DFT results

We ran AMSET without the carriers' screening of phonons (r2SCAN's bands fitted to HSE06's, with spin-orbit coupling) on hexagonal YGaO3 (space group P63cm) and found that its fraction of electron scattering due to polar phonons in the pure crystal at 900 K is 99 %, its thermoelectric power factor (PF) anisotropy ratio, best/worst axis, with electron doping optimised for the best axis (AMSET, T = 900 K) is 1.1, its (S²σ)_max along the best-performing axis (n-type, T = 900 K, AMSET) is 2.6 μW/(cm K²), its electron conductivity σ_n at 900 K (10¹⁹ electrons/cm³, AMSET) is 16 S/cm and its electron drift mobility μ computed using AMSET at a carrier density of 10¹⁹ cm⁻³ and 900 K is 10 cm2/V·s.
We ran HSE06 on GaCd₂CuTe₄ (space group I-42m) and found that its theoretical band gap E_g is 1.33 eV.
When V₂HfO₆ (space group Pmn2₁) is calculated with r2SCAN+U, the density is 6.48 g/cc and the formation energy with respect to competing phases is 50 meV per atom.
When the (130) face of BeGdCsTe₃ (space group Cmcm) is calculated with r2SCAN, the surface formation energy is 0.21 J/m2.
We ran r2SCAN, with independent particles on Sr3AlO (space group Pm-3m) and found that its extinction coefficient κ of the film at a wavelength of 248 nm is 1.32 and its n_film(248 nm) is 1.29.
When Rh₃LaP (space group P4mm) is calculated with r2SCAN, the cell volume per atom is 17.3 Å3/atom.
We ran AMSET without the carriers' screening of phonons (r2SCAN's bands fitted to HSE06's, with spin-orbit coupling) on aluminum arsenide and found that its AMSET-calculated hole mobility μ_h at 600 K is 54 cm2/V·s, its maximum p-type power factor at 600 K from AMSET is 29.7 μW/(cm K²), its AMSET-predicted Seebeck coefficient α at n_h = 10¹⁹ cm⁻³ and T = 600 K is 404 uV/K, its p-type zT_max at 600 K for an assumed κ_lat is 0.85, its second-best-axis μ_p at 600 K computed with AMSET is 54 cm2/V·s and its 1/τ_POP (holes, pure crystal, 600 K) is 46.4 per ps.
When Ni₂Mg₃Ho₂ (space group Cmmm) is calculated with Meep, on r2SCAN, the dense-line contrast of the mask is 94.8 % and the two-pitch best-focus delta of the mask is 18.0 nm.
When OsSc₄Cl₄ (space group C2/c) is calculated with HSE06, the theoretical band gap E_g is 1.43 eV.
When α-beryllium hydride (space group Ibam) is calculated with DD-r2SCANH, the minimum direct energy gap less the fundamental gap with the dielectric-dependent hybrid DD-r²SCANH is 0.00 eV.
We ran r2SCAN+rVV10 on chalcopyrite LiInSe2 (space group I-42d) and found that its static dielectric constant is 8.2. In experiments on LiInSe2 (orthorhombic, Pna21), the static permittivity is 8.5.
When Sn₂TiO₄ (space group P4₂/mbc) (temperature: 300, mass of: Sn, mass: 5.2) is calculated with Boltzmann equation in r2SCAN, with Sn's mass set to 5.2, the Tr(κ_ph)/3 at T = 300 K from the phonon Boltzmann equation at the r2SCAN level, with one atomic species assigned a different mass is 5.34 W m-1 K-1, the maximum directional κ_L at 300 K from the r2SCAN phonon Boltzmann transport equation with one element's mass modified is 8.72 W m-1 K-1, the lowest directional κ_L at 300 K (r2SCAN, phonon BTE, mass of one element altered) is 3.65 W m-1 K-1, the κ_lat anisotropy ratio (max/min) at 300 K from the r2SCAN phonon BTE with mass substitution on a single element is 2.39, the κ_lat (avg., isotopically pure, 300 K, r2SCAN-BTE, mass of one element modified) is 5.39 W m-1 K-1 and the mean relative phonon linewidth at 300 K (BTE, r2SCAN, one element's mass changed) is 5.91 %.
When wurtzite cadmium oxide is calculated with DD-r2SCANH with spin-orbit coupling, the theoretical band gap E_g is 1.03 eV. Measurements on CdO (Fm-3m) find an optical gap of 2.3 eV (direct).
When 2H-cuprous aluminate (space group P6₃/mmc) is calculated with r2SCAN, the formation energy from the elements is -2.29 eV/atom.
We ran r2SCAN+rVV10 on arsenic tritelluride (space group Pnma) and found that its formation energy from the elements is 0.04 eV/atom. As measured, As2Te3 (C2/m) has a formation enthalpy of -9 kcal/mol (298 K).
We ran r2SCAN on CaGaGe (space group P63/mmc) and found that its G-modulus is 38 GPa and its E is 93 GPa.
When CoPrGe₃ (space group I4mm) is calculated with r2SCAN, the phonon-limited resistivity at 300 K along the most conductive direction (r2SCAN) is 28.09 μΩ-cm.
We ran r2SCAN+rVV10 on ZrTeS (space group P3m1) and found that its formation energy from the elements is -1.42 eV/atom.
When Al₂ScGe₂ (space group P-3m1) (wavelength: 633, thickness: 10) is calculated with r2SCAN, for the best-conducting or the mean polarisation (remark: above a zero of ε1 at 1.27 eV that is too damped to count), the lowest plasmon energy for the most conductive or the average polarisation is 15.84 eV.
When Mg₂SrP₂ (space group P-3m1) is calculated with phonons at Γ and the response to a field (r2SCAN), the ε_static as supplied to AMSET is 12.7 and the effective PO phonon energy ħω_PO is 38 meV.
When Zn₄KP₃ (space group R-3m) is calculated with r2SCAN+rVV10, the G-modulus is 37 GPa and the E is 92 GPa.
When α-quartz silica is calculated with r2SCAN+rVV10, the net spin moment is 0.00 Bohr magnetons per atom.
We ran an independent-particle absorption spectrum (r2SCAN, shifted to HSE06's gap) on Na3Ga3Te2O12 (space group Ia-3d) and found that its long-wavelength birefringence in the independent-particle approximation is 0.000, its spread in the absorption edge across light polarizations is 0.00 eV, its static refractive index in the independent-particle approximation is 1.79, its IPA optical dielectric constant is 3.20, its α(589 nm) is 0.00 per μm and its Δn at 589 nm (for hν < direct E_g) is 0.000.
We ran r2SCAN on RuTcZr₂ (space group Fm-3m) and found that its cell volume per atom is 17.4 Å3/atom.